Computed values

Tl₅Ca₃ (Cmcm), r2SCAN structure, axes b < a < c by HSE06 => a-axis ρ₀λ figure of merit in the constant-mean-free-path approximation 24.9 ×10⁻¹⁶ Ω m², ρλ along the b axis at constant λ 27.7 ×10⁻¹⁶ Ω m², resistivity–mean free path product for transport along c, constant-λ approximation 25.0 ×10⁻¹⁶ Ω m², resistivity times electron mean free path (same λ for all states, from the directional mean of the conductivity) 25.8 ×10⁻¹⁶ Ω m²
LuIr2 (Fd-3m), r2SCAN structure by r2SCAN + spin-orbit coupling => ρ₀ × λ, isotropic constant electron mean free path 25.0 ×10⁻¹⁶ Ω m²
C54 titanium digermanide, r2SCAN structure, axes a < b < c by PBEsol => a-axis ρ₀λ figure of merit in the constant-mean-free-path approximation 12.7 ×10⁻¹⁶ Ω m², ρλ along the b axis at constant λ 14.6 ×10⁻¹⁶ Ω m², resistivity–mean free path product for transport along c, constant-λ approximation 15.4 ×10⁻¹⁶ Ω m², resistivity times electron mean free path (same λ for all states, from the directional mean of the conductivity) 14.1 ×10⁻¹⁶ Ω m²
rock-salt tin arsenide by LAK (remark: not checked against measurements) => ρ₀ × λ, isotropic constant electron mean free path 9.76 ×10⁻¹⁶ Ω m²
B2 AuSc, r2SCAN structure by r2SCAN + spin-orbit coupling (remark: the lattice has imaginary phonons at 295 K in one or more functionals) => ρ₀ × λ, isotropic constant electron mean free path 10.2 ×10⁻¹⁶ Ω m²
KAg2 (P63/mmc), r2SCAN structure by r2SCAN => a-axis ρ₀λ figure of merit in the constant-mean-free-path approximation 19.5 ×10⁻¹⁶ Ω m², resistivity–mean free path product for transport along c, constant-λ approximation 22.0 ×10⁻¹⁶ Ω m², resistivity times electron mean free path (same λ for all states, from the directional mean of the conductivity) 20.3 ×10⁻¹⁶ Ω m²
Nb₇P₄ (C2/m), r2SCAN structure, axes b < c < a by HSE06 => resistivity times electron mean free path (same λ for all states, from the directional mean of the conductivity) 22.0 ×10⁻¹⁶ Ω m²
C14 Laves phase Cu₃Mg₂Si by r2SCAN + spin-orbit coupling (remark: not checked against measurements) => a-axis ρ₀λ figure of merit in the constant-mean-free-path approximation 20.7 ×10⁻¹⁶ Ω m², resistivity–mean free path product for transport along c, constant-λ approximation 9.32 ×10⁻¹⁶ Ω m², ρλ averaged over directions at constant λ 14.7 ×10⁻¹⁶ Ω m²